When AlMe3 adsorbed on GaAs(100)-(2×2), ending in As-S pairs (adsorbed without dissociation, 0.78/nm²) is calculated with HSE06-D3//r2SCAN+rVV10 (remark: not checked against measurements; at best metastable, as a reacted form is lower in r2SCAN+rVV10), the ΔE_ads relative to ½ Al2(CH3)6(g) is -0.60 eV.